Calculated properties

| compound | case | functional | remark | result |
|---|---|---|---|---|
| Br(ads) on Mo(110) predosed with C to 8.9 atoms per nm² | 1.12 nm² cell | rev-vdW-DF2 | the surface itself rearranges; the layer rearranges into a lower form than its reference; the layer has a lower arrangement that the search missed; may include a further rebuilding of the surface | net Bader charge of the adsorbate -0.49 e; work function change upon adsorption, ΔΦ -0.08 eV; top harmonic vibrational frequency of the adsorbed species 162 cm-1 |
| PhSH adsorbed on Si(100)-(2×1), with one H on each dimer atom | coverage 0.85 per nm², intact | r2SCAN+rVV10 | - | net Bader charge of the adsorbate 0.00 e; VL shift upon adsorption -0.08 eV |
| CN adsorbed on Si-terminated hexagonal MoSi2(10-11) | - | rev-vdW-DF2 | the surface itself rearranges | net Bader charge of the adsorbate -1.01 e; Δφ on adsorption at 1.07 nm² per adsorbate 0.01 eV; top harmonic vibrational frequency of the adsorbed species 1801 cm-1 |
| hexafluorobutadiene adsorbed on bare Cu(111) | coverage 1.14 per nm², intact | r2SCAN+rVV10 | - | net Bader charge of the adsorbate -0.85 e; adsorption-induced work function change 0.46 eV |